First-principles data

1. Sn₂InY (151) in Cmmm: r2SCAN meta-GGA surface energy 0.74 J/m²
2. Zn₅Au₅Sr₂ (010) in Pmmm: r2SCAN meta-GGA surface energy 0.90 J/m²
3. PtHf₆C₄ in C2/m: r2SCAN meta-GGA volume 15.1 Å³ per atom
4. cubic double perovskite TaScBa₂O₆: Boltzmann equation in r²SCAN share of the lattice thermal conductivity that is tunnelling between modes at 300 K by the Boltzmann equation in r2SCAN 4.90 %, ratio of the best direction's lattice thermal conductivity to the worst's at 300 K by the Boltzmann equation in r2SCAN 1.00, lattice thermal conductivity in r2SCAN at 300 K in the worst direction 7.53 W/(m K), mean width of the phonons, as a share of their frequency, at 300 K by the Boltzmann equation in r2SCAN 1.79 %, mean lattice thermal conductivity at 300 K by the Boltzmann equation in r2SCAN 7.53 W/(m K)